{"formula": "antipolar orthorhombic (Pbca) ZrO2 with Nb on 12.5% of the cation sites and N on 6.25% of the anion sites", "case": "stress-free, one quasi-random Zr28Nb4O60N4 cell", "xc": "r2SCAN+rVV10", "remark": "not checked against measurements", "shortest edge of the pseudocubic cell [Å]": 5.011, "middle edge of the pseudocubic cell [Å]": 5.074, "longest edge of the pseudocubic cell [Å]": 5.245}
{"formula": "antipolar Pbca Hf0.5Zr0.5O2 co-doped with 6.25% La and 6.25% Al on the cation sublattice and charge-compensated by 3.12% vacancies on the O sublattice", "case": "stress-free, one quasi-random Hf14Zr14La2Al2O62 cell", "xc": "DFT-PBEsol", "remark": "not checked against measurements", "shortest edge of the pseudocubic cell [Å]": 5.045, "middle edge of the pseudocubic cell [Å]": 5.103, "longest edge of the pseudocubic cell [Å]": 5.191}
{"formula": "P21/c-phase ZrO2 with 6.25% of cation sites La, 3.12% of cation sites Ti and 1.56% of O sites vacant to compensate charge", "case": "stress-free, one quasi-random Zr29La2TiO63 cell", "xc": "DFT-r2SCAN", "remark": "not checked against measurements", "shortest edge of the pseudocubic cell [Å]": 5.200, "middle edge of the pseudocubic cell [Å]": 5.246, "longest edge of the pseudocubic cell [Å]": 5.345}
{"formula": "O-deficient, N-doped tetragonal HfO2 (P42/nmc) with 3.12% N on anion sites and 1.56% compensating vacancies on O sites", "case": "clamped to the polar phase's (111) plane at -2% biaxial strain, in its own lowest orientation, Hf32O61N2 cell", "xc": "DFT-PBEsol", "remark": "not checked against measurements; the tetragonal cell is distorted, and is tetragonal only on average", "shortest edge of the pseudocubic cell [Å]": 5.060, "middle edge of the pseudocubic cell [Å]": 5.076, "longest edge of the pseudocubic cell [Å]": 5.185}
{"formula": "charge-compensated Mn-doped tetragonal HfO2 (P42/nmc) with Mn on 6.25% of cation sites and vacancies on 3.12% of O sites", "case": "stress-free, one quasi-random Hf30Mn2O62 cell", "xc": "DFT (LDA)", "remark": "not checked against measurements; the tetragonal cell is distorted, and is tetragonal only on average", "shortest edge of the pseudocubic cell [Å]": 5.022, "middle edge of the pseudocubic cell [Å]": 5.036, "longest edge of the pseudocubic cell [Å]": 5.067}
{"formula": "baddeleyite-type ZrO2 (P21/c) containing compensating V_O on 3.12% of the O sublattice and 12.5% Al (cation basis) that fills in turn neighboring cation planes whose normal is the polar phase's b axis", "case": "stress-free, Zr28Al4O62 cell", "xc": "r2SCAN+rVV10", "remark": "not checked against measurements; the monoclinic phase is strongly distorted", "shortest edge of the pseudocubic cell [Å]": 5.116, "middle edge of the pseudocubic cell [Å]": 5.139, "longest edge of the pseudocubic cell [Å]": 5.324}
{"formula": "tetragonal (P42/nmc) ZrO2 with Er on 6.25% of the cation sites and compensating vacancies on 1.56% of the O sites", "case": "clamped to the polar phase's (001) plane at +2% biaxial strain, in its own lowest orientation, one quasi-random Zr30Er2O63 cell", "xc": "DFT-r2SCAN", "remark": "not checked against measurements; the tetragonal cell is distorted, and is tetragonal only on average", "shortest edge of the pseudocubic cell [Å]": 5.117, "middle edge of the pseudocubic cell [Å]": 5.188, "longest edge of the pseudocubic cell [Å]": 5.400}
{"formula": "t-phase (P42/nmc) Hf0.5Zr0.5O2 with W dopants on 12.5% and compensating vacancies on 6.25% of the cation sublattice", "case": "stress-free, one quasi-random Zr14Hf12W4O64 cell", "xc": "DFT-PBEsol", "remark": "not checked against measurements; the tetragonal cell is distorted, and is tetragonal only on average", "shortest edge of the pseudocubic cell [Å]": 5.057, "middle edge of the pseudocubic cell [Å]": 5.109, "longest edge of the pseudocubic cell [Å]": 5.145}
{"formula": "Ga,Nb co-doped antipolar orthorhombic Pbca ZrO2 with 3.12% Ga and 3.12% Nb on the cation sites", "case": "stress-free, one quasi-random Zr30GaNbO64 cell", "xc": "r2SCAN+rVV10", "remark": "not checked against measurements", "shortest edge of the pseudocubic cell [Å]": 5.022, "middle edge of the pseudocubic cell [Å]": 5.073, "longest edge of the pseudocubic cell [Å]": 5.244}
{"formula": "monoclinic (P21/c) Hf0.25Zr0.75O2 with Ca on 3.12% of the cation sites and compensating vacancies on 1.56% of the O sites", "case": "stress-free, one quasi-random Zr24Hf7CaO63 cell", "xc": "DFT (LDA)", "remark": "not checked against measurements", "shortest edge of the pseudocubic cell [Å]": 5.088, "middle edge of the pseudocubic cell [Å]": 5.174, "longest edge of the pseudocubic cell [Å]": 5.248}
{"formula": "antipolar orthorhombic ZrO2 (space group Pbca) in which lanthanum substitutes for 3.12% of the cations and fluorine for 1.56% of the anions", "case": "stress-free, one quasi-random Zr31LaO63F cell", "xc": "r2SCAN+rVV10", "remark": "not checked against measurements", "shortest edge of the pseudocubic cell [Å]": 5.057, "middle edge of the pseudocubic cell [Å]": 5.107, "longest edge of the pseudocubic cell [Å]": 5.273}
{"formula": "charge-compensated Mn-doped tetragonal Hf0.5Zr0.5O2 (P42/nmc) with Mn on 9.38% of cation sites and vacancies on 4.69% of O sites", "case": "stress-free, one quasi-random Zr15Hf14Mn3O61 cell", "xc": "DFT (LDA)", "remark": "not checked against measurements; the tetragonal cell is distorted, and is tetragonal only on average; an electronic state is unsure", "shortest edge of the pseudocubic cell [Å]": 5.048, "middle edge of the pseudocubic cell [Å]": 5.049, "longest edge of the pseudocubic cell [Å]": 5.052}